First-principles data

Crystal	Space group	Case	Method	Remark	Result
Ni3Pd2PtFe4	No. 99	-	HSE	doubtful: it includes the strain energy of another functional's geometry	enthalpy of formation -0.23 eV/atom
A15 triniobium aluminide	-	Li_Al, x_Li = 25%	r²SCAN	-	unit-cell parameter a 5.183 Å; avg. dopant–NN distance (12 neighbors) 2.929 Å; change in cell volume per atom -0.093 %
NbZr3HfN5	No. 160	V_Zr× (site 1 of 3), supercell of 30 atoms	r²SCAN	-	average nearest-neighbor outward relaxation at the defect site 0.071 Å; maximum host-atom displacement Δr_max 0.210 Å
PdNb8	No. 139	Pd_Nb× (8-fold site), 27-atom supercell, Pd-rich conditions	HSE	doubtful: it includes the strain energy of another functional's geometry	defect formation energy -0.25 eV
Tl2LaRbBr6	No. 146	Se_Br (2-fold site), x_Se = 16.7%	HSE	-	computed widest gap in the density of states around E_F 2.687 eV; computed HOMO-LUMO gap 0.926 eV; total spin magnetic moment of the cell 1 Bohr magnetons; max. atomic spin moment m_s 0.439 Bohr magnetons
Zn2RuHf3	-	film, in (110) orientation,, about 9 Å thick, with osmium in place of the outermost ruthenium	GGA-PBEsol	-	WF 4.32 eV
ZnHgCdTe3	No. 156	In_Zn (site 2 of 2), 1 of 8 replaced	HSE	-	computed widest gap in the density of states around E_F 0.590 eV; computed HOMO-LUMO gap 0.000 eV
Ni2HfSi2	No. 139	Ag_Hf, 1 of 5 replaced	OFR2	-	D(E) averaged from about 0.4 eV below to about 0.4 eV above E_F 0.539 states/eV per atom
SnSi4C	No. 156	B_C, 1 of 4 replaced	HSE	-	computed widest gap in the density of states around E_F 0.497 eV; computed HOMO-LUMO gap 0.000 eV
Cu4Hf3Si2	No. 189	(10-10) facet, film 21.6 angstroms in thickness	r²SCAN	-	WF 3.49 eV
Ni2TiHfSiGe	No. 8	-	SevenNet-l3i5 (machine-learned potential)	-	cell volume per atom 15.6 Å³/atom
Ca3PBrCl2	No. 123	-	LAK	-	CBM effective mass 0.45 mₑ
Ru2SrNaO6	No. 26	Sr_Na×, 40-atom cell, μ_i = μ_i(pure element)	HSE	doubtful: it includes the strain energy of another functional's geometry	defect formation energy -3.38 eV
Co2AgAl4	R3m	Pt substituting for Co (3-fold site), 1 in 8	GGA-PBEsol	-	substitution energy -1.42 eV
InAg	No. 191	(10-10) facet, film 18.1 angstroms in thickness	GGA-PBEsol	-	D(E) averaged from about 0.2 eV below to about 0.2 eV above E_F 0.408 states/eV per atom
CoMnGe	No. 194	Rh_Co, 1 of 12 replaced	GGA-PBEsol	-	D(E) averaged from about 0.4 eV below to about 0.4 eV above E_F 0.773 states/eV per atom; electron spin polarization in an energy window around E_F -11.63 %; total spin magnetic moment of the cell 35 Bohr magnetons; max. atomic spin moment m_s 2.624 Bohr magnetons